Simulation summary

At the MS2 level, Sn2P2TeSe (Imm2, #44) (remark: doubtful: it includes the strain energy of another functional's geometry) shows an E_f of 0.14 eV/atom.
At the DFT (PBEsol) level, MnCaSrSeO6 (I-4, #82) (remark: not the ground state) shows a net magnetic moment μ of 0.30 μB per atom.
According to LMBJ, BiYSc6O12 (R-3, #148) has a directional harmonic mean hole mass ⟨1/m_h*⟩⁻¹ of 2.923 m₀.
According to DFT (PBEsol), SrZrAu2Zn2 (P-3m1) has an incompressibility of 75 GPa.
According to DFT (r2SCAN), ordered Cd0.25Zn0.75O (R-3m, #166) has a volumetric mass density of 7.305 g/cm³, an average nearest-neighbor distance ⟨d_NN⟩ of 2.172 angstrom, a lattice constant a of 3.094 angstrom, a unit-cell parameter c of 30.65 angstrom and an average Cd-site bond length (6 nearest neighbors) of 2.330 angstrom.
According to hybrid DFT (HSE06), Sr4P2ClBr (P2/m, #10) has a calculated bandgap energy of 2.24 eV.
According to hybrid DFT (HSE06), BaNaP (P4/nmm, #129) has a calculated bandgap energy of 1.13 eV.
At the hybrid DFT (HSE06) level, BiGaCd2O6 (R3, #146) (constrained to the Cd2AlBiO6 lattice) shows a calculated bandgap energy of 1.84 eV.
At the DFT (r2SCAN) level, Zr2Ta4C3 (P31m, #157) (constrained to the Ta4Nb2C3 lattice) shows a calculated bandgap energy of 0.00 eV.
According to DFT (r2SCAN), HfZrCu (I4mm) has a calculated bandgap energy of 0.00 eV.
According to DFT (LDA), Pb2Ge3C (Imm2, #44) has an E_f of 0.53 eV/atom.
According to DFT (r2SCAN), Ca3S2Se (P-3m1, #164) (remark: without LO-TO splitting) has a maximum zone-center phonon frequency (no LO-TO splitting) of 311 cm^-1.
At the hybrid DFT (HSE06) level, NiAu4Ag (P4/mmm) shows an E_f of 0.05 eV/atom.
At the DFT (PBEsol) level, Ti2VSiC4 (P3m1, #156) (ε_[11-20] = -1.5%, uniaxial) (remark: without LO-TO splitting) shows a maximum zone-center phonon frequency (no LO-TO splitting) of 781 cm^-1.
According to DFT (PBEsol), In3GaSb4 (Pm) (remark: without LO-TO splitting) has a maximum zone-center phonon frequency (no LO-TO splitting) of 201 cm^-1.
At the DFT (r2SCAN) level, In6As5N (P31m, #157) ((10-10) biaxial strain, ε_∥ = +1%, ε_⊥ = 0) (remark: without LO-TO splitting) shows a maximum zone-center phonon frequency (no LO-TO splitting) of 467 cm^-1.
According to PET-MAD-S 1.6 (machine-learned potential), GaIn3N2As2 (P3m1, #156) has an E_f of -0.09 eV/atom.
According to DFT (PBEsol), Cd4Mg2S3Se3 (P2/m, #10) has an E_f of -0.77 eV/atom.
At the DFT (PBEsol) level, Zn6MgS6Se (R3m) (remark: without LO-TO splitting) shows a maximum zone-center phonon frequency (no LO-TO splitting) of 378 cm^-1.
At the PET-OMAD-S (machine-learned potential) level, Pb7S2Se2Te3 (C2/m, #12) shows a V/N of 29.7 A^3/atom.
At the HSE06+D3(BJ) level, ZnAgCl3 (Cmc21, #36) shows a CBM effective mass of 0.36 m₀.
At the PET-OMat-S (machine-learned potential) level, Mo3V4Ti (P4/mmm, #123) (remark: without LO-TO splitting) shows a maximum zone-center phonon frequency (no LO-TO splitting) of 280 cm^-1.
At the PET-OMAD-S (machine-learned potential) level, AlZr5C2 (P-6m2, #187) shows a G_H of 54.55 GPa, a Hill Young's modulus E_H of 139.9 GPa, an elastic stiffness c11 of 210.0 GPa, an elastic stiffness c12 of 70.09 GPa, an elastic stiffness c13 of 60.81 GPa and an elastic stiffness c33 of 166.0 GPa.
At the r²SCAN+rVV10 level, Zr3AgAu5Al3 (Imm2) shows an E_f of -0.53 eV/atom.
At the hybrid DFT (HSE06) level, β-Co2As2O7 (C2/m, #12) (at 10 gigapascals) (remark: doubtful: two programs disagree under PBEsol) shows a minimum first-shell distance around O of 1.660 angstrom and a maximum distance from O to its first-shell neighbors of 1.688 angstrom.
At the r²SCAN+rVV10 level, NiRhIrHf (Pmmm, #47) shows an E_f of -0.73 eV/atom.
According to GFN1-xTB (tight binding), Si7C (Amm2) has a DOS within ~0.2 eV of E_F of 0.147 states/eV per atom.
At the mTASK level, SnFBr (C2/m, #12) (at 2 gigapascals) shows a calculated smallest direct gap of 3.590 eV.
At the DFT (r2SCAN) level, Ru3TaGe2 (P4/mmm, #123) (ε_[001] = +0.8%, uniaxial) shows a DOS within ~0.2 eV of E_F of 0.576 states/eV per atom and an applied uniaxial stress (σ > 0 for tension) of 1.707 GPa.
According to PET-OMat-S (machine-learned potential), TlSbTe2 (R3m, #160) has a lowest Γ-point phonon frequency excluding acoustic modes (imaginary reported as negative) of 29.04 cm^-1.
At the DFT (PBEsol) level, BaSrCa2Li (P4/mmm) shows an elastic stiffness c33 of 25.75 GPa, an elastic stiffness c44 of 5.14 GPa, an isotropically averaged Drude plasma energy of 2.036 eV, a free-carrier plasma energy in the ab plane of 1.966 eV, an ω_p ∥ c of 2.170 eV and a bulk resistivity × MFP, directional mean of 27.50 10⁻¹⁶ Ω m².
According to DFT (PBEsol), Pb3SnCaS5 (Imm2, #44) (remark: doubtful: the cell and its end members may not have kept one structure) has an E_mix (ref. CaPb4S5 and CaSn4S5, both Immm) of 4.142 meV atom⁻¹.